* β-gallium oxide (C2/m, #12): QSGW with the vertex fundamental gap from vertex-corrected quasiparticle self-consistent GW 5.75 eV, minimum direct band gap from QSGW with vertex corrections 5.79 eV; vs measured: band gap 4.9 eV (direct), smallest direct gap 4.76 eV (β, monoclinic)